trigonal ZrCl (P-3m1) | r2SCAN+rVV10 | n(Zr 4d) per atom summed over filled states: 2.9 | barycentre of the filled part of the Zr 4d band referenced to the Fermi energy: -1.88 eV | n(Cl 3p) per atom summed over filled states: 5.3 | barycentre of the filled part of the Cl 3p band referenced to the Fermi energy: -5.57 eV
triclinic C28H26N4NiS4 (P-1) | r2SCAN+rVV10 | H–C nearest-neighbor distance: 1.08 Å | N–C nearest-neighbor distance: 1.32 Å | smallest carbon–carbon separation d_min: 1.39 Å | C–S nearest-neighbor distance: 1.72 Å | Ni–S nearest-neighbor distance: 2.19 Å
tetragonal TiCuGaSi (P4/nmm) | DFT (r2SCAN) | unsigned quadrupole coupling constant (QCC) of Cu: 0.597 MHz | highest zero-field quadrupole resonance frequency of the Cu nuclei: 0.298 MHz | main component V_zz of the EFG tensor at Ga: -0.95 ×10²¹ V/m² | quadrupole asymmetry parameter for gallium: 0.00 | unsigned quadrupole coupling constant (QCC) of Ga: 3.91 MHz | highest zero-field quadrupole resonance frequency of the Ga nuclei: 1.96 MHz
tetragonal Ca4La2Bi3O2 (I4/mmm) | r2SCAN+rVV10 | real part of the relative permittivity at 633 nm: 12 | optical dielectric constant (imaginary part, 633 nm): 3.1
monoclinic Cd2Ge3O8 (C2/m) | DFT (r2SCAN) | n(O 2p) per atom summed over filled states: 5.1 | centroid of the occupied O 2p PDOS (E_VBM = 0): -2.73 eV
monoclinic Rb2CdP2O7 (P2_1/c) | hybrid DFT (HSE06) | calculated band-gap energy: 5.37 eV
orthorhombic BaAg2SiTe4 (I222) | r2SCAN+rVV10 | mean atomic volume: 31.5 Å3/atom
monoclinic CeTiO3Br (C2/m) | r2SCAN+U | Ce local moment: 0.92 Bohr magnetons
hexagonal YMgIn (P-62m) | DFT (r2SCAN) | shear modulus μ: 44.3 GPa | Young's modulus of elasticity: 106 GPa | Poisson's ratio (μ): 0.20 | ρ_calc: 4.97 g cm⁻³ | incompressibility K: 58.1 GPa | universal elastic anisotropy index: 0.25
triclinic YMo6Se4S4 (P1) | DFT (r2SCAN) | elastic constant C24: 15.2 GPa | elastic constant C25: -10.3 GPa | elastic constant C26: -7.8 GPa | elastic constant C34: 17.5 GPa | elastic constant C35: -17.1 GPa | elastic constant C36: -8.3 GPa
monoclinic BiCuO2 (P2_1/m) | r2SCAN+rVV10 | density-of-states mass m_d* for holes: 3.5 mₑ | valence-band effective DOS at room temperature: 1.7e+20 per cm³ | energy offset between the first and second valence bands: 0.32 eV
triclinic LiClF (P-1) | r2SCAN+rVV10 shifted to the HSE06 gap | real part of the refractive index at 589 nm with the electric field 30° off the a axis: 1.45 | refractive index for 589 nm light polarised at an angle of 26° to the b-axis: 1.45 | 589 nm refractive index for polarization 24° off the c-axis: 1.89
tetragonal Ba3Sc2Cr2As2O5 (I4/mmm) | DFT (r2SCAN) | largest sphere-integrated spin magnetisation: 3.19 Bohr magnetons
monoclinic ScPSe4 (C2/m) | r2SCAN+rVV10 | electron effective mass m*: 0.72 mₑ
tetragonal Ca4Mn3RuSi4 (P-4m2) | DFT (r2SCAN) | Mn–Si nearest-neighbor distance: 2.45 Å | Ru–Si nearest-neighbor distance: 2.45 Å | Ca–Si nearest-neighbor distance: 3.07 Å | Ca–Mn nearest-neighbor distance: 3.08 Å
tetragonal SrLa4Ag5 (P4/mmm) | DFT (r2SCAN) | La–Ag nearest-neighbor distance: 3.25 Å | Sr–Ag nearest-neighbor distance: 3.43 Å